Computed values

Ge3Si3N8 in Imm2, -2.25% biaxial strain in the (001) plane, other dimensions held / DFT (PBE) / calculated band gap: 2.33 eV
MoReSn2S8 in Pmm2, +1% uniaxial deformation along [001], cell otherwise fixed / LAK / mean density of states in a window of roughly ±0.4 eV centred on EF: 0.257 states/eV per atom
Al5Sb4Bi in R3m / PET-OMat-S+D3(BJ) (machine-learned potential) / Hill shear modulus: 27.21 GPa / modulus of elasticity (Hill average): 69.43 GPa / single-crystal elastic constant C11: 93.23 GPa / single-crystal elastic constant C12: 33.87 GPa / single-crystal elastic constant C13: 27.76 GPa / single-crystal elastic constant C33: 99.91 GPa
SnSi2Ge3 in P3m1, at 2 GPa / LDA (VWN) / mean density of states in a window of roughly ±0.2 eV centred on EF: 0.066 states/eV per atom
ordered Ga0.125Al0.875N in Pmm2, +1.5% uniaxial deformation along [001] / PET-MAD-S 1.6 (machine-learned potential) / atomic volume: 10.6 Å^3/atom
Bi2S3, two-dimensional crystal, at the lattice parameters of Bi2Se3 / PBE+D3(BJ) / calculated minimum direct band gap: 1.351 eV
LuAlO3 in R3c, +1.6% biaxial strain in the (0001) plane, other dimensions held / DFT (PBEsol) / hole effective mass (harmonic mean over directions): 0.874 mₑ / strain energy per atom: 7.935 meV atom⁻¹ / mean in-plane stress (negative in compression): 8.190 GPa
ordered Sn0.5Ge0.5Se0.5Te0.5 in Pm, +1.6% uniaxial deformation along [010], cell otherwise fixed / rev-vdW-DF2 / strain energy per atom: 1.259 meV atom⁻¹ / uniaxial stress (+ tensile, − compressive): 1.000 GPa
zinc-blende AlP in F-43m, +1.5% shear deformation between [110] and [001] / PBE0 / calculated minimum direct band gap: 5.029 eV; vs measured: unstrained AlP (zincblende, F-43m): smallest direct gap = 3.63 eV (at zone centre, extrapolated to 0 K)
Ga3Se2S, two-dimensional crystal / PBE0@PBE (remark: doubtful) / valence band maximum below the vacuum level: 6.68 eV
ordered Pd2Si0.5Ge0.5 in P-6m2 / DFT (PBEsol) / atomic volume: 14.2 Å^3/atom
TiCoGe in P-62m, +2.4% biaxial strain in the (11-20) plane / DFT (PBE) / atomic volume: 14.1 Å^3/atom
Ga2AlPAs2 in Imm2, -1.2% uniaxial deformation along [001] / DFT (PBE) / first-shell P bond distance (max.): 2.401 Å / average Poisson strain: 0.373 %
Zn6SeS2Te3 in P31m / DFT (PBEsol) / atomic volume: 24.0 Å^3/atom
Al4PAs3 in Pmm2, +3% biaxial strain in the (001) plane / LAK / strain energy per atom: 15.84 meV atom⁻¹ / mean in-plane stress (negative in compression): 3.594 GPa
SnSi2O6 in C222 / PET-OMAD-S (machine-learned potential) / atomic volume: 16.2 Å^3/atom
LaYGeI2, two-dimensional crystal, biaxial in-plane strain ε = +1.5% / LDA (VWN) / electron band mass: 0.27 mₑ
Ba2ZrSnO6 in P4/mmm, -0.5% biaxial strain in the (001) plane / DFT (PBEsol) / strain perpendicular to the (001) plane: 0.286 %
SnPb2SeTe2 in P-3m1, +2.4% uniaxial deformation along [11-20] / LDA (VWN) / calculated band gap: 0.17 eV
RuCoNiSi6 in P3m1 / r2SCAN meta-GGA / mean density of states in a window of roughly ±0.2 eV centred on EF: 0.310 states/eV per atom
TiNbCN in P4/mmm / DFT (PBEsol) / mean density of states in a window of roughly ±0.2 eV centred on EF: 0.364 states/eV per atom / mean Fermi velocity ⟨vF⟩: 7.493 10⁵ m/s
InAl3AsBi3 in Cm, -1.2% isotropic strain within the (001) plane / DFT-LDA / calculated band gap: 0.00 eV
Al6TeS2Se3, two-dimensional crystal / r2SCAN meta-GGA (remark: doubtful) / electron affinity (EA): 3.70 eV
La2Zr2O7 in Fd-3m, -3% uniaxial strain along [110] / DFT (PBEsol) / calculated minimum direct band gap: 3.726 eV
BaNbIr6Si4 in P6/mmm / SCAN / calculated band gap: 0.00 eV
YInN2 in P4/nmm / DFT (PBE) / atomic volume: 14.0 Å^3/atom
Nb2CoAlS2 in Pm / PET-OMat-S (machine-learned potential) / lowest ω_opt(Γ) (< 0 if imaginary): 125.6 1/cm
ordered W0.5Mo0.5SSe in P-6m2, +3% isotropic strain within the (0001) plane / rev-vdW-DF2 / strain energy per atom: 25.39 meV atom⁻¹ / mean in-plane stress (negative in compression): 6.638 GPa
ordered Cd0.5Zn0.5SnO3 in R3, -1% isotropic strain within the (0001) plane / DFT (PBE) / hole effective mass (harmonic mean over directions): 2.367 mₑ / strain energy per atom: 2.555 meV atom⁻¹ / mean in-plane stress (negative in compression): -3.069 GPa
GeSnO3 in Amm2 / DFT (PBEsol) / lowest ω_opt(Γ) (< 0 if imaginary): -222.6 1/cm / average ε∞: 5.431 / n_avg (long-wavelength limit, mean over directions): 2.330
Mg7EuRu4Fe in Imm2 / PBE+U / atomic volume: 18.4 Å^3/atom
KGaOSe in Pmm2 / MACE-MPA-0 (machine-learned potential) / atomic volume: 22.6 Å^3/atom